Simulation summary

Within HSE06, a neutral In-on-Zn antisite (InZn) (4-fold site) in Al4InZn3La2 [P-4m2] (calculated in a cell of 30 atoms) (remark: doubtful) is found to have a DOS near E_F (about ±0.4 eV) of 0.202 states/eV per atom.
CoMoTi2 [P4/mmm] was studied in r²SCAN, where its cell parameter a equals 4.328 Å and its c lattice constant equals 3.076 Å.
Within GGA-PBEsol, Pb substituting for Bi in BiNiF6 [R-3] (1 in 4) (remark: doubtful) is found to have a M_tot per cell of 5 Bohr magnetons.
a NiMnF6(11-20) slab [R-3] (slab thickness = 4.9 Å) was studied in r2SCAN+rVV10, where its electron affinity equals 7.98 eV.
Within SevenNet-0+D3(BJ) (machine-learned potential), Cl substituting for Se (ClSe) (next to 3 Mg and 1 Zn) in Zn5MgS4Se2 [P3m1] (1 of 6 replaced) is found to have a substitutional energy of -0.89 eV.
Zn substituting for Al in Pd2Au2Al [I4/mmm] (1 in 5) was studied in r2SCAN+D3(BJ), where its DOS near E_F (about ±0.4 eV) equals 0.269 states/eV per atom.
Within vdW-DF2, Cu2Pd4CaSr3Ge6 [Cm] (remark: doubtful: it includes the strain energy of another functional's geometry) is found to have an E_mix (ref. Ca2Pd2CuGe3 and Sr2Pd2CuGe3, both Amm2) of 0.771 meV/atom.
Within GGA-PBEsol, La substituting for Y (LaY) in CuY2As2 [P6_3/mmc] (1 of 12 replaced) is found to have a substitutional energy of 0.17 eV.
Ru6CaP4 [P-6m2] was studied in HSE06, where its DOS near E_F (about ±0.4 eV) equals 0.342 states/eV per atom.
Within r²SCAN, Zr substituting for Hf (ZrHf) (9-fold site) in Ni2Hf3Ge3 [Cmcm] (doped with 16.7% zirconium) is found to have a DOS near E_F (about ±0.4 eV) of 0.508 states/eV per atom.
Zr substituting for Nb (ZrNb) (site 2 of 2) in Nb2TiPtS8 [P3m1] (1 of 8 replaced) was studied in GFN1-xTB (tight binding), where its DOS near E_F (about ±0.4 eV) equals 0.932 states/eV per atom.
Within rev-vdW-DF2, Ca3Pd7Ag2 [C2/m] is found to have a DOS near E_F (about ±0.4 eV) of 0.477 states/eV per atom.
A 2D sheet of ordered GaSe0.5S0.5 [Cm] (1 layer thick) was studied in r2SCAN+D4 (remark: doubtful), where its valence band maximum below the vacuum level equals 6.18 eV.
Within GGA-PBEsol, a neutral Sn-on-Cu antisite (SnCu) (next to 10 Cu and 2 Sn) in SnCu8 [I4/mmm] (calculated in a cell of 27 atoms) is found to have a DOS near E_F (about ±0.4 eV) of 0.309 states/eV per atom.
Within vdW-DF-cx, ThSi2-type yttrium disilicide [I4_1/amd] is found to have a DOS near E_F (about ±0.4 eV) of 0.438 states/eV per atom.
Within GGA-PBEsol, a Cu2RhMg3(110) slab [P4/mmm] (slab thickness = 6.6 Å) is found to have a work function of 4.12 eV.